As measured, KCl (Fm-3m) has a band gap of 8.7 eV. HSE06@PBE predicts that KCl has a computed band gap of 6.55 eV.
r2SCAN+rVV10 gives Sc₂SnHfO₆ (R3̄, #148) (pressure: 3 GPa) a computed band gap of 2.67 eV.
HSE06+D3(BJ) gives a sheet of AgP₂BiS₆ (same cell size and shape as AgP₂BiSe₆) (remark: doubtful: a control may not isolate what it is meant to, or may not be quite as described) a computed band gap of 3.02 eV.
revPBE gives Al₃B₅N₈ (C2, #5) a computed band gap of 2.98 eV.
DFT (r2SCAN) predicts that TaNbMoP3 (R3) has a computed band gap of 0.00 eV.
DFT-PBE predicts that ZnGeTe2 (R-3m) has a computed band gap of 0.00 eV.
DFT (r2SCAN) predicts that ScGeSbTe₄ (R3m, #160) has a computed band gap of 0.00 eV.
PBE0 predicts that Pb₂SnTiO₆ (R3m, #160) has a computed band gap of 4.66 eV.
Measurements on MgSnO3 (phase not stated) find an optical gap of 3.38 eV (film, direct allowed, spray-deposited from 1:1 Mg:Sn solution, annealed at 500 C, Tauc plot). HSE06@PBE predicts that ilmenite-type MgSnO₃ (R3̄, #148) (pressure: 3 GPa) has a computed band gap of 4.60 eV.
DFT-PBE gives MnZn₄S₅ (P6₃mc, #186) a computed band gap of 0.47 eV.
PBE0@PBE predicts that Sr₂TeSeO₆ (Pm, #6) has a computed band gap of 4.59 eV.
DFT-PBEsol predicts that a sheet of ordered PbS₀.₅Se₀.₅ has a computed band gap of 1.23 eV.